Simulation summary

1. S substituting for Sc at the Σ5 (210)[001] symmetric tilt grain boundary in L12 Al3Sc, 0.89 solute atoms per nm²: DFT (r2SCAN) (remark: not checked against measurements) segregation energy from the same sort of site in bulk Al3Sc (negative if bound) (most stable site) -1.31 eV